| compound | symmetry | case | functional | remark | result |
|---|---|---|---|---|---|
| Pca2₁ HfO₂ with 6.25% La on cation sites, compensated by vacancies on 1.56% of O sites | - | (001)-oriented film, ε = 0% (biaxial), one Hf₃₀La₂O₆₃ special quasirandom structure, monodomain, x1 along the long cell axis, x3 along P referenced to fluorite | DFT (PBEsol) | not checked against measurements | stiffness matrix element C11 352 GPa; stiffness matrix element C22 362 GPa; stiffness matrix element C33 363 GPa; stiffness matrix element C23 125 GPa; stiffness matrix element C13 112 GPa; stiffness matrix element C12 139 GPa |
| amorphous InGaZnO_x (In/Ga/Zn molar ratio 1/3/6) | - | O atom (bonded to 4 Zn; 3.26 Å from the defect) at an O vacancy holding one H (charge +1; as H on metal; the missing O was bonded to 1 Ga and 3 Zn; nearest metals Zn at 1.8 Å, Zn at 1.8 Å, Zn at 2.7 Å, Zn at 2.9 Å and Ga at 2.9 Å) | DFT (r2SCAN) | such values missed their lab check; a learned potential made the glass; includes a lasting rearrangement of the glass | NQCC C_Q for ¹⁷O -1.50 MHz; asymmetry ηQ of the quadrupole coupling tensor 0.55 |
| BN | F-43m | Mg on B's site next to interstitial H, charge +1, spin 1/2, about Cs symmetry, nucleus: B with 4 N at 1.52 to 1.57 Å, 1.52 Å from the atom with the most spin | DD-PBE0 on HSE06 geometries | probably depends on the cell's size | isotropic component of the boron-11 hyperfine interaction -14.5 MHz; b(¹¹B) (A∥ = a + 2b) -1.10 MHz; ¹¹B nuclear quadrupole coupling eQV_zz/h 0.31 MHz; spin density integrated over the atom's Voronoi cell -0.004 electrons |
| GaP (gallium phosphide) | - | Cd–Zn defect pair (Cd(Ga)–Zn(Ga)), charge -1, spin 1/2, about Cs symmetry, nucleus: P with 3 Ga at 2.33 to 2.35 Å and 1 Cd at 2.51 Å, 4.07 Å from the atom with the most spin | hybrid DFT (HSE06) | the isotropic part lacks core polarization | smallest-magnitude principal value of the ³¹P hyperfine tensor 8.08 MHz; median-magnitude eigenvalue of A(³¹P) 9.20 MHz; largest-magnitude principal value of the ³¹P hyperfine tensor 113 MHz |
| amorphous In-Ga-Zn oxide (In:Ga:Zn = 2:1:2) | - | O atom (bonded to 2 In and 1 Ga; 3.99 Å from the defect) at an O vacancy holding one H (charge +1; as H on metal; the missing O was bonded to 2 In and 1 Zn; nearest metals In at 2.0 Å, Zn at 2.1 Å, In at 2.1 Å, Zn at 2.9 Å and Ga at 3.6 Å) | LAK on r2SCAN geometries | such values missed their lab check; a learned potential made the glass | NQCC C_Q for ¹⁷O 3.93 MHz |
| Co | Fm3̄m, #225 | tensile loading in the [110] direction, uniaxial stress state | DFT (PBEsol) | past the first instability in PBEsol | ρv² of the slowest elastic wave at 6.2% elongation 30.5 GPa; ρv² of the slowest elastic wave at 7.5% elongation 21.1 GPa |
| 4H-SiC(0001) passivated by one OH per top Si atom | - | reaction O-H* + ZnEt2 → O-ZnEt* + C2H6 (first ligand exchange), slab area 0.98 nm² per cell | r2SCAN+rVV10 | on the hexagonally stacked one of this polytype's two terraces | highest occupied level of the slab relative to the vacuum level before the reaction -5.80 eV; vacuum-aligned lowest empty level of the slab before the surface reaction -3.02 eV; transition-state shift in the cell's outward dipole with respect to the surface before the reaction step -0.08 e Å |
| amorphous indium-gallium oxide (1:5 In:Ga) | - | O atom (bonded to 2 In and 1 Ga; 3.97 Å from the defect) at an O vacancy holding one H (charge -1; as H on metal; the missing O was bonded to 1 In and 2 Ga; nearest metals In at 1.9 Å, Ga at 2.0 Å, Ga at 2.8 Å, Ga at 3.5 Å and Ga at 3.6 Å) | DFT (r2SCAN) | not checked against measurements; a learned potential made the glass; it may ionize in a larger cell; metals trap two of the electrons, and in HSE06 such forms are almost never as stable as charge +1; without the cell's charged background, about 0.2 eV higher per unit of positive charge; with the core hole its sign may differ | initial-state contribution to the O 1s binding energy shift from the average over O atoms in the defect-free film -0.12 eV; change in the atom's initial-state O 1s binding energy on introducing the defect -0.12 eV |
| beta-Ga₂O₃ | - | Ir on the Ga site (Ir(Ga)), neutral defect on the octahedrally coordinated Ga site, orientation-averaged | r2SCAN + T-matrix and Boltzmann transport | this method missed its lab check | defect concentration at which κ_latt(300 K) is 10% below its defect-free value 9.3e+19 cm⁻³ |
| amorphous gallium-zinc oxide (1:5 Ga:Zn) | - | Zn atom (bonded to 4 O; 3.49 Å from the defect) at an O vacancy holding two H (charge 0; as two H on metals; the missing O was bonded to 1 Ga and 3 Zn; nearest metals Zn at 1.6 Å, Ga at 2.0 Å, Zn at 2.2 Å, Zn at 2.3 Å and Ga at 3.3 Å) | LAK on r2SCAN geometries | such values missed their lab check; a learned potential made the glass | ⁶⁷Zn C_Q 21.3 MHz |
| monoclinic HfO₂ | P2₁/c, #14 | Si–Ta defect pair (Si(Hf)–Ta(Hf)), charge 0, spin 1/2, about C1 symmetry, nucleus: O with 3 Hf at 2.06 to 2.14 Å, 2.72 Å from the atom with the most spin | hybrid DFT (HSE06) | - | net p-electron spin within the atom's projector augmented-wave sphere 0.014 electrons |
| non-bridging O bonded to one Al near the a-Al₂O₃/1L WSe₂ interface | - | 1.1 Å into the amorphous Al2O3 from interface 2, total charge 0, reaction: O-H + H′2 → O-H′ + HH′ | r2SCAN+rVV10 + harmonic transition-state theory | one path at one site in one model; only H's modes are counted; no tunnelling; not checked against measurements | forward H/D kinetic isotope effect at 125 °C 1.0; forward H/D kinetic isotope effect at 400 °C 1.3; H/D KIE for the reverse step at 125 °C 1.0; H/D KIE for the reverse step at 400 °C 1.3 |
| Pca2₁ ZrO₂ with 12.5% Al on cation sites, compensated by vacancies on 3.12% of O sites | - | polar-phase (001) in-plane lattice, ε∥ = 0%, this phase in its lowest-energy epitaxial orientation, single quasirandom Zr₂₈Al₄O₆₂ supercell | DFT (LDA) | not checked against measurements; the best-oriented polar phase is strongly distorted | shortest pseudocubic lattice parameter 4.984 Å; intermediate edge length of the pseudocubic cell 4.992 Å; longest cell edge in the pseudocubic setting 5.170 Å |
| Si | - | In–Cr defect pair (In(Si)–Crᵢ), charge 0, spin 5/2, about C3v symmetry, nucleus: Si with 4 Si at 2.35 to 2.36 Å, 4.5 Å from the atom with the most spin, mean of 3 alike | DD-PBE0 on HSE06 geometries | - | spin density integrated over the atom's Voronoi cell 0.009 electrons |
| the reaction AlClF* → AlF* + Cl* on Al/Ru-terminated RuAl(110) | - | - | rev-vdW-DF2 | this method puts whole depositions too far uphill | ΔE of reaction with adsorbates at infinite separation -0.16 eV |
| the aqueous cleavage of the Ge-Ge bond of Ge(GeH3)(OH)2-GeH3 (a cluster model of germanium) by OH⁻ | - | 6 further explicit waters, etchant at 1 mol/L, associative path | ωB97M-V/SMD//B3LYP-D4 | this method missed its lab check | product-complex free energy at 25 °C, referenced to the free reactants -15.9 kJ/mol |
| amorphous indium-gallium oxide (2:1 In:Ga) | - | In atom (bonded to 5 O at 2.05 to 2.24 Å), defect-free, melt-quenched sample 5 | r2SCAN with semicore states | such values missed their lab check, which had only other elements; a learned potential made the glass | indium-115 quadrupolar coupling C_Q 337 MHz |
| zinc-blende GaAs | F-43m | Pt on Ga's site, charge 0, spin 3/2, about Td symmetry, nucleus: Ga with 4 As at 2.45 Å, 6.94 Å from the atom with the most spin, mean of 12 alike | PBEsol on HSE06 geometries | the ground state is unsure; the isotropic part lacks core polarization | ⁶⁹Ga isotropic hyperfine coupling -2.03 MHz; axial hyperfine coupling constant b of ⁶⁹Ga (with A∥ = a + 2b) 0.07 MHz |
| HfC (hafnium carbide) | Fm3̄m, #225 | Co on the Hf site (Co(Hf)) | optB86b-vdW on r2SCAN geometries | not checked against measurements | Co impurity formation energy, referenced to bulk Co and bulk Hf 5.46 eV |
| one N atom replacing one O atom in amorphous In-Ga-Zn oxide (In:Ga:Zn atomic ratio 1:1:4) | - | - | HSE06 (relaxed in HSE06) | a learned potential made the glass; not checked against measurements, and a related check on crystals missed | standard deviation of the ε(+1/-1) transition level across defect sites 0.22 eV; standard deviation of the ε(+1/0) transition level across defect sites 0.43 eV; SD over sites of the (+1/-1) CTL above the VBM 0.20 eV; SD over sites of the (+1/0) CTL above the VBM 0.41 eV |
| regular Si atom (as a self-trapping site) near the interface of La-doped HfO2/SiO2 on Si(001) | - | 0.3 Å into amorphous HfO₂ from interface 3 (the second SiO₂/HfO₂ interface), site bonded to 5 O | HISS | one site in one model; shallow levels aren't counted; a lower state of another sort isn't counted | equilibrium charge state for any Fermi level position in the Si gap 0.00 e |
| Si–N bond cleavage in the silicon nitride cluster model Si(NHSiH₃)₂(NH₂)-NHSiH₃ by HF with HCl in aqueous solution | - | associative route in 1 M pre-associated etchant with 3 extra explicit solvent waters | PBE0-D3(BJ)/SMD//B3LYP-D4 | this method missed its lab check; the change with temperature is unreliable; ωB97M-V's Si-N barriers are far below those from measured etch rates | log10 k (Eyring, per bond, k in s⁻¹, 80 °C, 1 M preassociated etchant) 8.0 |
| polar o-phase Hf₀.₅Zr₀.₅O₂ (Pca21, No. 29) with Se at an anion-site fraction of 6.25% | - | zero external stress, random alloy modelled by one Hf₁₆Zr₁₆O₆₀Se₄ SQS | r2SCAN+rVV10 | - | effective coordination number of selenium 4.1; mean interatomic distance from Se to its bonded neighbors 2.662 Å |
| C dangling bond (backed by three C) near the SiO₂/diamond(111) interface | - | 0.7 Å into the diamond from interface 1, total charge 0, reaction: C• + H2O → C-OH + H | hybrid DFT (HSE06) | one path at one site in one model; not checked against measurements | formation energy of the initial state from the neutral dangling bond and gas-phase H₂O 0.00 eV; transition-state energy relative to the isolated neutral dangling bond and gas-phase H₂O 3.30 eV; final-state energy on the reaction path, measured from the unreacted neutral dangling bond and isolated H₂O 2.47 eV |
| C | Fd3̄m, #227 | substitutional Hf (Hf(C)), global-minimum configuration found for each charge state | hybrid DFT (HSE06) | - | formation energy change ΔE_form of the defect in charge state 0 for a -1.5% hydrostatic change in cell volume 697 meV; formation energy change ΔE_form of the defect in charge state 0 for a +1.5% hydrostatic change in cell volume -682 meV; formation energy shift for q = 0 under -2% in-plane biaxial strain on (001), energetically preferred orientation 1626 meV; formation energy shift for q = 0 under +2% in-plane biaxial strain on (001), energetically preferred orientation -1610 meV; E_form(ε = -1%) − E_form(ε = 0), uniaxial σ ∥ [110], q = 0, lowest-energy orientation 272 meV; E_form(ε = +1%) − E_form(ε = 0), uniaxial σ ∥ [110], q = 0, lowest-energy orientation -522 meV |
| aqueous-phase reaction of HF plus H₃O⁺ with the germanium silicate model cluster GeF₃–OSi(OH)₃ that breaks the Ge–O bond | - | associative route in 1 M pre-associated etchant with 3 extra explicit solvent waters | ωB97M-V/C-PCM//B3LYP-D4 | this method missed its lab check; no saddle was found, so a constrained structure stands in for it | Gibbs free energy of the first transition state (Ge-F bond formation and H transfer) relative to the separated reactants at 25 °C 30.5 kJ/mol |
| an α-In2Se3-type monolayer of Ga2S3 | - | at +1% biaxial strain, in a form with both metals fourfold, on the polar form's lattice | DFT (PBEsol) | not checked against measurements | total-energy difference E − E(polar) 108.28 meV per 5-atom cell |
| bare Ta(110) surface | - | ordered monolayer of the thiol C12H10S (R-SH → RS* + ½ H2, R = biphenyl-4-yl), 4.35 molecules/nm², 2 per cell | rev-vdW-DF2 | this kind of calculation missed its lab check | monolayer thickness (top atom of the uncoated surface to top atom of the molecules, excluding H) 10.3 Å |
| the reaction Rh(Me-amd)(CO)2* → Rh(CO)2* + Me-amd* on Rh(111) precovered with 10.2 H per nm² | - | 1.57 nm² cell, Me-amd: N,N'-dimethylacetamidinate | r2SCAN+rVV10//rev-vdW-DF2 | the same calculation in rev-vdW-DF2 missed its lab check on clean surfaces' barriers; the barrier may be far too high, as the path may not begin at the reactant's lowest pose; DFT didn't follow the whole path; the slab's lower magnetic state isn't used | transition-state energy referenced to the vapour-phase reactant -3.61 eV; ETS(covered) − ETS(clean), both relative to the gas phase 0.32 eV |
| α-Al₂O₃ (0001) (hydroxylated, bridging OH: 15.3 nm⁻²) | - | C atom (in CH2Al; bonded to 2 H and Al) of the adsorbed product of the step O-AlMe2* → O-Al(CH2)* + CH4 (earlier: AlMe3 monomer binds at O-H and loses Me as CH4), areal coverage of 0.73 per square nanometer | PBEsol ΔSCF on r2SCAN+rVV10 geometries | its lab check passed, but had no case like this; the product may have lower forms | BE(C 1s) relative to E_vac of the surface prior to adsorption (single-line experimental calibration) 284.91 eV |
| α-quartz GeO₂ | P3₁21, #152 | N–Y defect pair (N(O)–Y(Ge)), global-minimum configuration found for each charge state | DD-r2SCAN | the pair may not be bound; its two charges lie on unlike sites or axes; not checked against measurements | trap level Et − Ev (0/1-) 4.98 eV; pressure coefficient of the energy separation from the VBM up to the (0/-1) level 13 meV/GPa; pressure coefficient of EC − ε(0/-1) 34 meV/GPa |
| gaseous SnMe(OMe)2 | - | name: dimethoxo(methyl)tin | binary-encounter-Bethe (BEB) theory on G0W0 levels//ωB97X-D3(BJ) | this method missed its lab check | peak electron-impact TICS 17.2 Å² |